First-principles data

When AgCuHgSnTe4 [I-4] is calculated with r2SCAN, the lowest optical-branch frequency at the BZ center (negative for an imaginary mode) is 28.03 cm^-1.
When Hg3Se2Te [P3m1] is calculated with r2SCAN+SOC, the ΔE_f is -0.25 eV atom⁻¹.
We ran PET-OMat-S (machine-learned potential) on BeCu2SnS4 [I-42m] and found that its lowest optical-branch frequency at the BZ center (negative for an imaginary mode) is 81.77 cm^-1.
When RbKTl2BrCl3 [Pm] is calculated with PBEsol, the volume per atom is 33.3 Å3/atom.